Simulation summary

crystal & functional & remark & result \\
\hline
I4/mcm CuAl2(101) on P63mc AlN(10-10) & r2SCAN+rVV10 with HSE06 band edges & this method failed a lab check: a barrier's change between two metals on one substrate & electron injection barrier 2.59 eV; hole injection barrier 3.05 eV \\
yttrium(0001)/rhombohedral oxyfluoride-type yttrium oxyfluoride (0001) interface & r2SCAN+rVV10 & - & interfacial distance 2.26 Å \\